{"compound": "α-cristobalite SiO2(101) with 4.9 single silanols per nm²", "system": "C atom (in C3H7Cl2HfO; bonded to 3 H and C; one of 2 alike) of the adsorbed product of the step O-HfCl3* + iPrOH → O-HfCl2(OiPr)* + HCl (earlier: HfCl4 binds at O-H and loses Cl as HCl), coverage 0.61 per nm²", "method": "PBEsol ΔSCF on r2SCAN+rVV10 geometries", "remark": "its lab check passed, but had no case like this; the product may have lower forms", "core-level C 1s binding energy (from the vacuum level of the adsorbate-free surface, calibrated to one measured line) [eV]": 289.99}
{"compound": "pristine ruthenium (0001) substrate", "system": "C atom (bonded to H and 2 C, and to Ru of the surface; C-C 1.44 Å, C-surface Ru 2.59 Å) of intact adsorbed PhSH, surface coverage 0.99 nm⁻²", "method": "PBEsol ΔSCF on r2SCAN+rVV10 geometries", "remark": "its lab check passed, but had no case like this; at best metastable, as a reacted form is lower", "core-level C 1s binding energy (from the Fermi level, calibrated to one measured line) [eV]": 284.80}
{"compound": "hydroxylated monoclinic HfO2(-111) surface (2.3 terminal OH/nm², 2.3 bridging OH/nm²)", "system": "C atom (bonded to 2 H and 2 C; 2.4 Å above the adsorbate-free surface's top heavy atom; one of 3 alike) of intact adsorbed HexSH, surface coverage 0.76 nm⁻²", "method": "PBEsol ΔSCF on r2SCAN+rVV10 geometries", "remark": "its lab check passed, but had no case like this", "core-level C 1s binding energy (from the vacuum level of the adsorbate-free surface, calibrated to one measured line) [eV]": 289.86}